With r2SCAN, we obtain for the (10-1) NbMg2N3 surface (space group No. 15) an ionization potential of 4.55 eV.
Calculations on the (100) SmSbO4 surface (space group No. 14) with r2SCAN (remark: 4f levels left out) yield an ionization potential of 5.67 eV.
Calculations on the (001) surface of BaAu2As4 (space group Fddd) with r2SCAN+rVV10 yield an ionization potential of 2.81 eV.
Calculations on the (001) V2O5 surface (space group No. 62) with r2SCAN yield an ionization potential of 9.12 eV.